We ran r²SCAN on LaY₃Al₈ in R3m and found that its number of electrons in occupied 5d states per La atom is 2.5, its occupied La 5d band center relative to the Fermi level is -2.04 eV, its number of electrons in occupied 4f states per La atom is 0.2, its occupied La 4f band center relative to the Fermi level is -1.36 eV, its number of electrons in occupied 4d states per Y atom is 2.2 and its occupied Y 4d band center relative to the Fermi level is -1.84 eV.
We ran r²SCAN on Li₃Pu₂ZrS₆ in C2/m and found that its number of electrons in occupied 6d states per Pu atom is 2.0, its number of electrons in occupied 5f states per Pu atom is 5.4, its occupied Pu 5f band center relative to the Fermi level is -1.00 eV, its number of electrons in occupied 4d states per Zr atom is 2.6, its number of electrons in occupied 3p states per S atom is 4.7 and its occupied S 3p band center relative to the Fermi level is -4.01 eV.
When SrAl₂Sb₂O₇ in R32 is calculated with r²SCAN, the number of electrons in occupied 2p states per O atom is 5.2 and the centre of gravity of the occupied O 2p states with respect to the top of the valence band is -2.58 eV.
We ran r²SCAN+rVV10 on RbInGeTe₃ in Cmcm and found that its number of electrons in occupied 4p states per Rb atom is 6.0, its centre of gravity of the occupied Rb 4p states with respect to the top of the valence band is -11.63 eV, its number of electrons in occupied 5s states per In atom is 1.1, its centre of gravity of the occupied In 5s states with respect to the top of the valence band is -6.29 eV, its number of electrons in occupied 5p states per In atom is 1.8 and its number of electrons in occupied 4s states per Ge atom is 1.9.
We ran r²SCAN+rVV10 on C6H2Cl3NO2 in P-1 and found that its number of electrons in occupied 2p states per N atom is 2.0, its centre of gravity of the occupied N 2p states with respect to the top of the valence band is -7.58 eV, its number of electrons in occupied 3p states per Cl atom is 5.0 and its centre of gravity of the occupied Cl 3p states with respect to the top of the valence band is -2.82 eV.
When CaY2Cu9 in R-3m is calculated with r²SCAN, the number of electrons in occupied 4d states per Y atom is 2.4, the occupied Y 4d band center relative to the Fermi level is -2.44 eV, the number of electrons in occupied 3d states per Cu atom is 9.8 and the occupied Cu 3d band center relative to the Fermi level is -3.21 eV.
When Na2Sc2UTe6 in C2/m is calculated with r²SCAN+rVV10, the number of electrons in occupied 3d states per Sc atom is 1.6, the centre of gravity of the occupied Sc 3d states with respect to the top of the valence band is -2.07 eV, the number of electrons in occupied 6d states per U atom is 2.5, the number of electrons in occupied 5f states per U atom is 2.9, the centre of gravity of the occupied U 5f states with respect to the top of the valence band is -0.59 eV and the number of electrons in occupied 5s states per Te atom is 1.7.
When NaOsAsO₆ in C2 is calculated with r²SCAN, the number of electrons in occupied 2p states per O atom is 4.8 and the centre of gravity of the occupied O 2p states with respect to the top of the valence band is -3.77 eV.